Computed values

r2SCAN+rVV10 gives SrCoOSe [P63mc, #186] a bulk modulus of 67 GPa.